Simulation summary

| compound | symmetry | system | theory | remark | result |
|---|---|---|---|---|---|
| tetragonal La5P4S | #139 | - | GGA-PBEsol | - | electronic density of states near the Fermi level (within about 0.2 eV) 0.215 states/eV per atom; VRH shear modulus G 46.79 GPa; Hill Young's modulus EH 117.7 GPa; elastic modulus C11 139.8 GPa; elastic modulus C12 75.45 GPa; elastic modulus C13 27.10 GPa |
| orthorhombic ordered Hf0.5Zr0.5Zn2 (100) surface | #71 | film thickness 8.5 Å | r²SCAN | - | electronic density of states near the Fermi level (within about 0.2 eV) 0.986 states/eV per atom |
| trigonal AgMnSe2 (11-20) surface | #164 | film thickness 7.5 Å | r²SCAN | - | electronic density of states near the Fermi level (within about 0.2 eV) 0.511 states/eV per atom; spin polarization around the Fermi energy 99.86 %; largest local magnetic moment (spin contribution) 4.165 μ_B |
| Sc4Ir2Rh | R-3m | (0001) surface, 21.9 Å film | DFT-LDA | - | electronic density of states near the Fermi level (within about 0.2 eV) 0.534 states/eV per atom |
| SrNiSi2 | - | (11-20) film, about 10 Å thick (on the ordered crystal's own axes), with Ir for the outermost Ni | GGA-PBEsol | - | electronic density of states near the Fermi level (within about 0.2 eV) 0.453 states/eV per atom |
| orthorhombic Ta6W5Ru (001) surface | #71 | film thickness 13.6 Å | N12 | - | electronic density of states near the Fermi level (within about 0.2 eV) 0.694 states/eV per atom |
| tetragonal TiTa2NbC4 | #123 | - | GGA-PBEsol | doubtful | electronic density of states near the Fermi level (within about 0.2 eV) 0.338 states/eV per atom |
| cubic Rh3Ga (111) surface | #221 | film thickness 13.1 Å | HSE12s | - | electronic density of states near the Fermi level (within about 0.2 eV) 0.643 states/eV per atom |
| Nb3Ru | - | (010) film, slab thickness ca. 9 Å, Miller indices {110} in the underlying cubic lattice, V substitution at the outermost Nb positions | HSE | doubtful | electronic density of states near the Fermi level (within about 0.2 eV) 0.739 states/eV per atom |
| alpha-Sr2VO4 | #139 | - | r²SCAN | - | electronic density of states near the Fermi level (within about 0.2 eV) 0.291 states/eV per atom; spin polarization around the Fermi energy 97.96 %; largest local magnetic moment (spin contribution) 0.998 μ_B |
| Y3Zn2Ga | - | (110) film, ≈8 Å thick, Ga → Al substitution at the outermost Ga sites | DFT-LDA | - | electronic density of states near the Fermi level (within about 0.2 eV) 0.802 states/eV per atom |
| orthorhombic Ru2Ni3Al5 (100) surface | #65 | film thickness 4.1 Å | GGA-PBEsol | - | electronic density of states near the Fermi level (within about 0.2 eV) 0.730 states/eV per atom |
| tetragonal Ti2TaNbN4 (100) surface | #139 | film thickness 4.3 Å | HSEsol | - | electronic density of states near the Fermi level (within about 0.2 eV) 0.438 states/eV per atom |
| Pt4Au | - | (101) film, slab thickness ca. 10 Å, Miller indices {531} in the underlying cubic lattice, Cu substitution at the outermost Pt positions | HSE | - | electronic density of states near the Fermi level (within about 0.2 eV) 0.627 states/eV per atom |
| tetragonal CoAu2Zn5 (100) surface | #139 | film thickness 5.9 Å | HSE | - | electronic density of states near the Fermi level (within about 0.2 eV) 0.274 states/eV per atom |
| cubic PdNiSb (110) surface | #216 | film thickness 4.1 Å | HISS | - | electronic density of states near the Fermi level (within about 0.2 eV) 0.311 states/eV per atom |
| SrFeB | P4/nmm | (100) surface, 9.2 Å film | optB88-vdW | - | electronic density of states near the Fermi level (within about 0.2 eV) 0.814 states/eV per atom; spin polarization around the Fermi energy -29.76 %; largest local magnetic moment (spin contribution) 0.784 μ_B |
| orthorhombic Hf3P (010) surface | #63 | film thickness 5.1 Å | GGA-PBEsol | - | electronic density of states near the Fermi level (within about 0.2 eV) 1.337 states/eV per atom |
| Fe3Al2B2 | Cmmm | - | HISS | - | electronic density of states near the Fermi level (within about 0.2 eV) 0.209 states/eV per atom; spin polarization around the Fermi energy -35.43 %; largest local magnetic moment (spin contribution) 2.147 μ_B |
| rhombohedral CoPd3 (11-20) surface | #166 | film thickness 4.0 Å | GGA-PBEsol | - | electronic density of states near the Fermi level (within about 0.2 eV) 1.518 states/eV per atom; spin polarization around the Fermi energy -64.41 %; largest local magnetic moment (spin contribution) 2.121 μ_B |
| Ni6Zn2Ge | - | (10-10) film, ~12 Å thick, indexed on the ordered crystal's axes, outermost Ni replaced by Au | r²SCAN | - | electronic density of states near the Fermi level (within about 0.2 eV) 0.644 states/eV per atom |
| Zr5In3 | - | (110) film, film thickness ca. 8 Å, Miller indices {101} in the underlying tetragonal lattice, Sn substitution at the outermost In positions | vdW-DF | - | electronic density of states near the Fermi level (within about 0.2 eV) 1.117 states/eV per atom |
| tetragonal MnPt2Al (110) surface | #123 | film thickness 12.1 Å | HSE | not the ground state | electronic density of states near the Fermi level (within about 0.2 eV) 0.305 states/eV per atom; spin polarization around the Fermi energy -9.19 %; largest local magnetic moment (spin contribution) 4.558 μ_B |
| Au6Cu5In | - | (001) film, slab thickness ca. 13 Å, Miller indices {110} in the underlying cubic lattice, Ni substitution at the outermost Au positions | GGA-PBEsol | - | electronic density of states near the Fermi level (within about 0.2 eV) 0.485 states/eV per atom |